DFT results

- amorphous phosphosilicate with a 1:8 phosphorus-to-silicon atom ratio (represented by Si$_{32}$P$_4$O$_{74}$), reaction P-O + H2O → P-OH + H-O of one molecule with one P-O bond, one typical scissile bond of 1.54 Å, first coordination shell of the attacked P: 4 O, of the leaving O: 1 P and 1 Si subtending 157°: PBE0-D3(BJ) on r²SCAN+rVV10 geometries (remark: barely checked against measurements; the glass is a bond-switching model; probably about 0.2 eV too low, to judge by coupled cluster on molecules; the highest of 2 saddles; the H passes by way of another atom; a higher saddle may lie on the way) transition-state energy (relative to the free gas and the empty glass) 1.43 eV
- amorphous SiO$_2$ with 4.1×10¹⁴ OH/cm², reaction O-[C3H9Si]* + InCp → O-In* + [C3H9Si]C5H5 (InCp = (cyclopentadienyl)indium) at a full inhibitor layer of (dimethylamino)trimethylsilane (bound by SiMe3(NMe2) + H* → SiC3H9* + C2H7N; 2.8 per nm²), in-plane cell area 1.45 nm²: HSE06-D3(BJ)//r²SCAN+rVV10 (remark: not checked against measurements; one patch of a glass that a learned potential made; the slab has a lower form) transition-state energy (relative to the separated reactants) 2.09 eV, activation barrier (from the adsorbed state) 2.57 eV, reaction energy (from the separated reactants to the adsorbed products) 0.62 eV, reaction energy (from the separated reactants to the separated products) 1.23 eV
- amorphous silicon oxycarbide with 9% C and no H (modelled as Si42C10O64), reaction Si-C + H2O → Si-OH + H-C of one molecule with one Si-C bond, mean over 3 typical bonds: r²SCAN+rVV10 (remark: barely checked against measurements; the glass is a bond-switching model; probably about 0.2 eV too low, to judge by coupled cluster on molecules) transition-state energy (relative to the free gas and the empty glass) 2.34 eV, activation barrier (from the molecule's lowest state beside the bond) 2.41 eV
- clean tungsten (110) surface, reaction Mo(PhEt)2 → C16H19Mo* + H* (by C-H scission; Mo(PhEt)2 = bis(ethylbenzene)molybdenum), in-plane cell area 1.13 nm²: RPBE//r²SCAN+rVV10 (remark: r2SCAN+rVV10 missed its lab check on barriers; a structure isn't fully relaxed; crowded by its periodic images) transition-state energy (relative to the separated reactants) 0.04 eV
- clean ruthenium (0001) surface, reaction HfCp2Cl2 → C10H9Cl2Hf* + H* (by C-H scission; HfCp2Cl2 = dichlorobis(cyclopentadienyl)hafnium) at a full inhibitor layer of acetylacetone (enol) (bound by Hacac → C5H7O2* + ½ H2; 2.5 per nm²), in-plane cell area 1.57 nm²: optB88-vdW//r²SCAN+rVV10 (remark: not checked against measurements; an unconfirmed saddle; the inhibitors move aside, over an unknown barrier) transition-state energy (relative to the separated reactants) 0.81 eV, activation barrier (from the adsorbed state) 1.94 eV, shift of the transition-state energy by the inhibitor (inhibited less uninhibited surface, each at its best site) 2.19 eV
- amorphous Si$_3$N$_4$, surface groups: 4.3 NH$_2$/nm² + 4.3 NH/nm², reaction Mo(CO)6 → MoC6O6(NH2)* (in which the surface's Si-N bond parts, with what it took from the surface in brackets) at a full inhibitor layer of trichloro(propyl)silane (bound by Si(nPr)Cl3 + H* → SiC3H7Cl2* + HCl; 2.6 per nm²), less one molecule per cell,, in-plane cell area 1.16 nm²: rev-vdW-DF2//r²SCAN+rVV10 (remark: not checked against measurements; from a constrained structure, not a true saddle; its edge-sharing tetrahedra may be unusually reactive; one patch of a glass that a learned potential made; the slab has a lower form) transition-state energy (relative to the separated reactants) 1.66 eV, activation barrier (from the adsorbed state) 2.11 eV, shift of the transition-state energy by the inhibitor (inhibited less uninhibited surface, each at its best site) 0.63 eV
- clean copper (111) surface, reaction [C4H9S]* + Hf(NMe2)4 → NMe2* + [C4H9S]Hf(NMe2)3 (Hf(NMe2)4 = tetrakis(dimethylamido)hafnium) at a full inhibitor layer of butanethiol (bound by BuSH → C4H9S* + ½ H2; 6.1 per nm²), less one molecule per cell,, in-plane cell area 1.48 nm²: rev-vdW-DF2//r²SCAN+rVV10 (remark: not checked against measurements; a surface atom is drawn up, over an unknown barrier; an inhibitor lifts off the surface, over an unknown barrier; from a constrained structure, not a true saddle) transition-state energy (relative to the separated reactants) 2.67 eV, activation barrier (from the adsorbed state) 3.26 eV
- amorphous HfO$_2$ with 6.7×10¹⁴ OH/cm², reaction O-H* + Hf(NMe2)4 → O-Hf(NMe2)3* + HNMe2 (Hf(NMe2)4 = tetrakis(dimethylamido)hafnium) at a full inhibitor layer of methoxytrimethylsilane (bound by SiMe3(OMe) + H* → SiC3H9* + CH4O; 2.5 per nm²), in-plane cell area 1.19 nm²: rev-vdW-DF2//r²SCAN+rVV10 (remark: not checked against measurements; a surface atom is drawn up, over an unknown barrier; one patch of a glass that a learned potential made; the top may be a constrained point on the way into the layer) transition-state energy (relative to the separated reactants) 0.90 eV, activation barrier (from the adsorbed state) 1.60 eV, shift of the transition-state energy by the inhibitor (inhibited less uninhibited surface, each at its best site) 2.57 eV
- amorphous Al$_2$O$_3$ with 7.2×10¹⁴ OH/cm², reaction [C3H7O]* + Mo(CO)6 → [C3H7O]Mo(CO)5* + CO at a full inhibitor layer of isopropanol (bound by iPrOH + OH* → C3H7O* + H2O; 3.6 per nm²), in-plane cell area 1.11 nm²: optB88-vdW//r²SCAN+rVV10 (remark: not checked against measurements; one patch of a glass that a learned potential made; the slab has a lower form) transition-state energy (relative to the separated reactants) 1.03 eV, activation barrier (from the adsorbed state) 1.64 eV, reaction energy (from the separated reactants to the adsorbed products) 0.88 eV, reaction energy (from the separated reactants to the separated products) 0.89 eV
- m-ZrO$_2$($\bar{1}$11) hydroxylated with 4.5 bridging OH nm⁻², reaction O-H* + RuO4 → O-RuO3(OH)*, in-plane cell area 1.33 nm²: HSE06-D3(BJ)//r²SCAN+rVV10 (remark: r2SCAN+rVV10 missed its lab check on barriers) transition-state energy (relative to the separated reactants) -0.20 eV
- amorphous sp²-bonded BN, reaction B-N + H2 → B-H + H-N of one molecule with one B-N bond, at one 1.45 Å bond picked as typical, with the attacked B bonded to 3 N, and the leaving N to 3 B at angles of 116° and 130° to the bond: r²SCAN on r²SCAN+rVV10 geometries (remark: barely checked against measurements; the glass is a bond-switching model; probably about 0.2 eV too low, to judge by coupled cluster on molecules; the attacked bond doesn't fully break) transition-state energy (relative to the free gas and the empty glass) 2.05 eV, activation barrier (from the molecule's lowest state beside the bond) 0.66 eV
- H-containing amorphous SiBCN (8 at.% H, simulated as Si$_{28}$B$_{24}$N$_{54}$C$_8$H$_{10}$), reaction Si-C + H2 → Si-H + H-C of one molecule with one Si-C bond, at a typical Si–C linkage of 1.96 Å, target Si bonded to 3 N and 1 C, leaving C to 1 B and 3 Si, with Si–C–X angles of 80°, 108° and 134°: r²SCAN+rVV10 (remark: barely checked against measurements; the glass is a bond-switching model; other bonds change too; this glass's gap and easiest reactions may be those of defects; probably about 0.2 eV too low, to judge by coupled cluster on molecules) transition-state energy (relative to the free gas and the empty glass) 2.76 eV, activation barrier (from the molecule's lowest state beside the bond) 0.19 eV